Computed values

Within rev-vdW-DF2, an atomically thin sheet of rhombohedral AlCl₃ (R-3, No. 148) (layer count 3) is found to have a calculated direct band gap of 5.595 eV.
Within DFT-HSE06, the (110) surface of Zn2SnO4 (Cmmm) (9.6 Å film) is found to have a calculated direct band gap of 3.203 eV.
Within DFT-HSE06, the (110) surface of cubic CoCaNaH₆ (F-43m, No. 216) (4.9 Å slab) is found to have a calculated direct band gap of 4.853 eV.
The (010) surface of orthorhombic Cd₂MgSTe₂ (Imm2, No. 44) (19.9 Å slab) was studied in TM, where its calculated direct band gap equals 1.476 eV.
Within DFT-r2SCAN, the (001) surface of tetragonal ordered PbSe₀.₈Te₀.₂ (I4/mmm, No. 139) (15.4 Å slab) is found to have a calculated direct band gap of 0.664 eV.
Ag2SnS2Se (Cmc21) was studied in DFT-HSE06, where its calculated direct band gap equals 1.136 eV.
Within HSE03, an atomically thin sheet of triclinic PdSe₆I₂ (P-1, No. 2) (layer count 2) is found to have a calculated direct band gap of 1.712 eV.
Within optB86b-vdW, the (11-20) surface of trigonal Y₂CN₂O₂ (P-3m1, No. 164) (3.7 Å slab) is found to have a calculated direct band gap of 3.287 eV.
The (100) surface of triclinic SrCl₄ (P-1, No. 2) (5.1 Å slab) was studied in TASK, where its calculated direct band gap equals 3.222 eV.
trigonal ZnPbTe₂ (P3m1, No. 156) was studied in GW (G₀W₀@r2SCAN), where its calculated direct band gap equals 0.917 eV.
The (11-20) surface of hexagonal SnCdS₂ (P6₃mc, No. 186) (10.2 Å slab) was studied in HISS, where its calculated direct band gap equals 2.382 eV.
Within BEEF-vdW, an atomically thin sheet of monoclinic Sn₂HfS₄Se₂ (C2/m, No. 12) (layer count 3) is found to have a calculated direct band gap of 0.708 eV.